First-principles data

MoCuAl (space group P4/nmm, no. 129)
functional: HSE06
theoretical VBM–CBM gap: 0.00 eV

Na2CuAg3Cl6 (space group C2, no. 5)
functional: PBEsol
mean nearest-neighbour (NN) distance of copper for a coordination number of 4: 2.294 Å
mean nearest-neighbour (NN) distance of sodium for a coordination number of 4: 2.667 Å

CaZnSi (space group Imma, no. 74), on the lattice of CaAlSi
functional: PBEsol
electron-phonon resistivity at 300 K: 20.1 μΩ-cm

Pd7Al (space group Fm-3m, no. 225), on the lattice of Ag7Al
functional: r2SCAN+D3(BJ)-ATM
DOS near EF (about ±0.2 eV): 1.467 states/eV per atom

PbSi3C3Sn (space group Pm, no. 6), +2% biaxial strain in the (001) plane
functional: mBEEF
V/N: 16.3 Å3/atom

Y6Si3Te2S (space group C2/m, no. 12)
functional: HSE06
DOS near EF (about ±0.4 eV): 0.204 states/eV per atom
maximum zone-centre phonon frequency ω_max of the modelled cell: 273.3 1/cm
E_mix (ref. Y2SiTe and Y2SiS, both P4/mmm): 4.379 meV/atom

MgYZn4 (space group Immm, no. 71)
functional: HISS
V/N: 19.0 Å3/atom

TiPtNi2 (space group P4/mmm)
functional: PET-OMat-S (machine-learned potential)
ΔHf: -0.65 eV per atom

LiSrN (space group P42/mmc)
functional: PBEsol+D3(BJ)
theoretical VBM–CBM gap: 0.25 eV

Cd2HgO3 (space group R-3m, no. 166)
functional: r2SCAN
lattice parameter a: 3.420 Å
unit cell dimension c: 26.83 Å
mass density: 8.680 g/cm³
nearest-neighbor distance averaged over all atoms: 2.149 Å

NaZn2GaO4 (space group I-42m), +1% biaxial strain in the (110) plane
functional: PBEsol
lowest zone-center optical phonon frequency (negative if imaginary): 138.2 1/cm
orientationally averaged electronic relative permittivity εr,∞: 4.057
static refractive index n(0) averaged over directions: 2.014

MgSn5 (space group Cmmm)
functional: HSE06
remark: doubtful: it relaxed to a cell whose proportions differ from the given one's by over 8%; without LO-TO splitting
highest optical phonon frequency at Γ: 154 1/cm

Zr2FeGe (space group P21/m, no. 11)
functional: r2SCAN+rVV10
ΔHf: -0.44 eV per atom

Mg2Zn3Se4Te (space group Imm2, no. 44)
functional: AK13
conduction-band effective mass: 0.29 m₀

MnFe7 (space group Fm-3m, no. 225)
functional: r2SCAN
remark: doubtful: two programs disagree under PBEsol
V/N: 12.5 Å3/atom

Zr2PdSi2 (space group Immm, no. 71)
functional: HISS
DOS near EF (about ±0.2 eV): 0.420 states/eV per atom